First-principles data

## Sr₂H₃F in Pn3̄m
HSE results
remark: doubtful: it includes the strain energy of another functional's geometry
energy of mixing from SrF2 and SrH2 in the Fm-3m structure: -0.092 meV/atom

## Sr₄H₃F₅ in P4̄3m
HSE results
remark: doubtful: it includes the strain energy of another functional's geometry
energy of mixing from SrF2 and SrH2 in the Fm-3m structure: 4.595 meV/atom